Simulation summary

reaction RuCp2(g) + 8/3 HCHO(g) → Ru(s) + 5 C2H2(g) + 8/3 CO(g) + 8/3 H2(g) | ωB97M-V with measured sublimation enthalpies (remark: this method missed its lab check) | reaction enthalpy at 298 K 9.70 eV
reaction CoCp(CO)2(g) + 5 NH3(g) → Co(s) + 5 HCN(g) + 2 CO(g) + 15/2 H2(g) | ωB97M(2) with measured sublimation enthalpies (remark: the same calculation in ωB97M-V missed its lab check) | reaction enthalpy at 298 K 11.00 eV
the reaction MoH2Cp2(g) + Si2H6(g) → MoSi2(s) + 2 CpH(g) + 3 H2(g) | CCSD(T) with measured sublimation enthalpies and rev-vdW-DF2's formation energy of the solid | reaction enthalpy at 298 K -2.21 eV
reaction TiCpCl3(g) + 7/2 SiHCl3(g) + 6 H2(g) → TiSi2(s) + 3/2 SiCl2(g) + 5/2 C2H4(g) + 21/2 HCl(g) | ωB97M(2) with measured sublimation enthalpies and rev-vdW-DF2's formation energy of the solid (remark: the same calculation in ωB97M-V missed its lab check) | reaction enthalpy at 298 K 10.70 eV
the reaction MoCp2Cl2(g) + 10/3 N2O(g) → Mo(s) + 4/3 CpH(g) + 10/3 CO(g) + 10/3 N2(g) + 2 HCl(g) | ωB97M-V with measured sublimation enthalpies (remark: this method missed its lab check) | reaction enthalpy at 298 K -7.18 eV
reaction WOF₄(g) + 3 H₂(g) → W(s) + H₂O(g) + 4 HF(g) | CCSD(T) with measured sublimation enthalpies | reaction enthalpy at 298 K 1.46 eV
reaction CoCp(CO)2(g) + 4 SiH3Cl(g) → CoSi2(s) + CpH(g) + 2 SiCl2(g) + 2 CO(g) + 11/2 H2(g) | ωB97M-V with measured sublimation enthalpies and rev-vdW-DF2's formation energy of the solid (remark: this method missed its lab check) | reaction enthalpy at 298 K 0.93 eV
RhH(PF₃)₄(g) + 1/2 O₃(g) = Rh(s) + 4 PF₃(g) + 1/2 O₂(g) + 1/2 H₂O(g) | CCSD(T) with measured sublimation enthalpies | reaction enthalpy at 298 K -0.15 eV
reaction Ni(tmeda)Cl2(g) + 5 SiH2Cl2(g) → NiSi(s) + tmeda(g) + 4 SiHCl3(g) + 3 H2(g), tmeda: tetramethylethylenediamine | ωB97M-V with measured sublimation enthalpies and rev-vdW-DF2's formation energy of the solid (remark: this method missed its lab check) | reaction enthalpy at 298 K -1.78 eV
reaction Co(iPr-dad)2(g) + Al(CH3CH(CH2)CH3)3(g) → CoAl(s) + 3 CH3C(CH2)CH3(g) + 4 CH3CCH(g) + 4 HCN(g) + 15/2 H2(g), iPr-dad: 1,4-diisopropyl-1,4-diazabutadiene | ωB97M-V with measured sublimation enthalpies and rev-vdW-DF2's formation energy of the solid (remark: this method missed its lab check) | reaction enthalpy at 298 K 14.63 eV
the reaction Cu(dmap)2(g) → Cu(s) + Hdmap(g) + CH3N(CH3)CH2C(CH3)O(g), Hdmap: 1-dimethylamino-2-propanol, dmap: 1-dimethylamino-2-propoxide | ωB97M(2) with measured sublimation enthalpies (remark: the same calculation in ωB97M-V missed its lab check) | reaction enthalpy at 298 K -0.42 eV
reaction Cu(acac)2(g) + 4 [AlH(CH3)2]2(g) → CuAl2(s) + 2 Al(acac)(CH3)2(g) + 4 Al(CH3)3(g) + 4 H2(g), acac: acetylacetonate | ωB97M-V with measured sublimation enthalpies and rev-vdW-DF2's formation energy of the solid (remark: this method missed its lab check) | reaction enthalpy at 298 K -3.16 eV